First-principles data

Compound, Space group, Case, Theory, Result
wurtzite zinc telluride, #186, "+1.5% uniaxial strain along [11-20], other dimensions held", PBEsol, strain energy 1.443 meV per atom; uniaxial tensile stress (negative in compression) 1.217 GPa
wurtzite cadmium sulfide, -, +2% uniaxial strain along [0001], MACE-MPA-0 (machine-learned potential), strain energy 2.194 meV per atom; uniaxial tensile stress (negative in compression) 1.359 GPa
Ge1 Si4 Sn3, #25, +1.6% biaxial strain in the (010) plane, MACE-MPA-0 (machine-learned potential), strain energy 3.862 meV per atom; mean biaxial stress (tension positive) 1.466 GPa
O4 Si1 Sn1, #65, -4.5% biaxial strain in the (001) plane, r²SCAN, strain energy 65.56 meV per atom; mean biaxial stress (tension positive) -24.57 GPa
As4 Mg1 Sn2 Zn1, #82, +1% biaxial strain in the (100) plane, LDA, strain energy 1.189 meV per atom; mean biaxial stress (tension positive) 0.716 GPa
Hf1 O4 Sn1, #15, +0.75% biaxial strain in the (100) plane, r²SCAN, strain energy 1.662 meV per atom; mean biaxial stress (tension positive) 3.092 GPa
Cu1 Pd2 Sn4, #166, -1.6% biaxial strain in the (10-10) plane, MACE-MPA-0 (machine-learned potential), strain energy 2.452 meV per atom; mean biaxial stress (tension positive) -1.165 GPa
palmierite-type barium orthovanadate, -, +0.75% uniaxial strain along [1-100], r2SCAN+D3(BJ)-ATM+SOC, strain energy 0.227 meV per atom; uniaxial tensile stress (negative in compression) 0.617 GPa
rock-salt silver chloride, #225, +1.6% uniaxial strain along [111], PET-OMAD-S (machine-learned potential), strain energy 0.209 meV per atom; uniaxial tensile stress (negative in compression) 0.220 GPa
zirconium disulfide, #186, -4.5% biaxial strain in the (0001) plane, MACE-MPA-0+D3(BJ) (machine-learned potential), strain energy 54.17 meV per atom; mean biaxial stress (tension positive) -9.205 GPa
SnSi7, P-4m2, +0.5% biaxial strain in the (001) plane, PET-MAD-S 1.6 (machine-learned potential), strain energy 0.451 meV per atom; mean biaxial stress (tension positive) 0.660 GPa
Zn2SSe, P-4m2, +2.4% biaxial strain in the (001) plane, optB88-vdW, strain energy 5.490 meV per atom; mean biaxial stress (tension positive) 1.726 GPa